Computed values

r2SCAN+rVV10 predicts that the band of the skeletal bend at CH bonded to two C and Ru (mixed with the antisymmetric Ru-C stretch of CH bonded to two C and Ru; the lower in wavenumber of 2 such; one mode per cell) at the reacting site before the step O-Ru(EtCp)* + N2H4 → O-Ru(NHNH2)* + EtCpH (earlier: Ru(EtCp)(dmpd) binds at O-H and loses dmpd as Hdmpd; dmpd = 2,4-dimethylpentadienyl) on Q³ α-cristobalite SiO₂(101) surface (4.9 SiOH nm⁻²) (lateral cell size 1.6 nm²) (remark: not checked against measurements) has an integrated IR absorption intensity per cell, polarised along the surface normal of 0.2 km/mol.